Simulation summary

Within r²SCAN + Landauer transport, Al solute at the bcc Mo Σ13 (431)[-111] STGB (substituting for Mo, 0.99 solute atoms per nm²) (remark: this method missed its lab check on pure metals' clean boundaries; may not be converged) is found to have a specific resistance added to the clean boundary's of 0.077 fΩ m², a specific resistance of 0.887 fΩ m², a mean electron reflection probability of 51.2 % and a Landauer conductance per area of 0.5775 ×10¹⁵ S/m².